Simulation summary

- heavily Sb-doped diamond (Fd-3m, doping concentration 2.8 × 10²¹ cm⁻³, 1.56% of C lattice sites), periodic dopants in the neutral charge state, lattice vectors of the r2SCAN-relaxed undoped host, spin-orbit effects omitted: HSE06 on r²SCAN geometries (remark: this method missed its lab check; the Fermi level is uncertain) Fermi level position above the VBM 5.281 eV
- dissociation of adsorbed AlH(CH3)2 into adsorbed AlH(CH3) and CH3 on Al-terminated Al3Ta(110) with 17.9 preadsorbed Ta atoms per nm², cell cross-section 1.4 nm^2: optB88-vdW//rev-vdW-DF2 (remark: this method puts whole depositions too far uphill; it may split as it lands; an adsorbed state may be short-lived) surface reaction energy ΔE, each adsorbate in its own cell -0.60 eV
- HfZrO4 (hafnium zirconate) (space group Pc, no. 7), complex formed by a missing oxygen atom and tungsten on the hafnium site (V_O–W_Hf), polar orthorhombic phase, Hf and Zr in alternate (001) planes, charge +3, spin 1/2, on the O site with 2 Hf and 2 Zr at a mean 2.19 Å, about C1 symmetry, nucleus: W with 6 O at 1.81 to 2.13 Å, part of the defect and with the most spin: DD-PBE0 on HSE06 geometries (remark: transition-metal guests' couplings missed their lab check; much of the isotropic part may be the PAW potential's error; the PAW potential made test molecules' isotropic parts too large; the orbital term is left out, and may be large; the isotropic part lacks core polarization) ¹⁸³W isotropic hyperfine coupling constant -169 MHz
- the reactant complex of the gas-phase abstraction Si(CH3)4 + O → Si(CH2)(CH3)3 + OH, triplet: PW6B95-D3(BJ)//ωB97X-D3(BJ) (remark: not checked against measurements) enthalpy at 298 K with respect to the infinitely separated reactants -3.2 kJ mol⁻¹